compound	space group	case	functional	remark	result
diamond cubic Si	Fd-3m	Ga_Si-Au_Si complex, net spin moment: 1 μB for charge -1, 0 μB for charge -2	DD-r2SCAN	such values missed their lab check	relaxation energy in charge state -1, from the equilibrium geometry of charge state -2 0.14 eV; dimensionless Huang–Rhys coupling constant S for the defect relaxing in charge state -1 from its charge -2 geometry 8.8; effective phonon energy ħΩ in charge state -1, along the -1/-2 configuration coordinate 15 meV; relaxation energy in charge state -2, from the equilibrium geometry of charge state -1 0.13 eV; dimensionless Huang–Rhys coupling constant S for the defect relaxing in charge state -2 from its charge -1 geometry 8.5; effective phonon energy ħΩ in charge state -2, along the -1/-2 configuration coordinate 15 meV
α-quartz SiO2	P3221	N on O's site next to interstitial F, net spin 1 μB at charge +1 and 0 μB at charge 0	HISS	such values missed their lab check	relaxation energy in charge state +1, from the equilibrium geometry of charge state 0 1.58 eV; dimensionless Huang–Rhys coupling constant S for the defect relaxing in charge state +1 from its charge 0 geometry 28; effective phonon energy ħΩ in charge state +1, along the +1/0 configuration coordinate 50 meV; relaxation energy in charge state 0, from the equilibrium geometry of charge state +1 1.70 eV; dimensionless Huang–Rhys coupling constant S for the defect relaxing in charge state 0 from its charge +1 geometry 27; effective phonon energy ħΩ in charge state 0, along the +1/0 configuration coordinate 57 meV
baddeleyite-type HfO2	-	Ni_i center, net spin moment: 1 μB for charge +3, 0 μB for charge +2	HISS	such values missed their lab check	relaxation energy in charge state +3, from the equilibrium geometry of charge state +2 0.88 eV; dimensionless Huang–Rhys coupling constant S for the defect relaxing in charge state +3 from its charge +2 geometry 22; effective phonon energy ħΩ in charge state +3, along the +3/+2 configuration coordinate 32 meV; relaxation energy in charge state +2, from the equilibrium geometry of charge state +3 0.97 eV; dimensionless Huang–Rhys coupling constant S for the defect relaxing in charge state +2 from its charge +3 geometry 23; effective phonon energy ħΩ in charge state +2, along the +3/+2 configuration coordinate 35 meV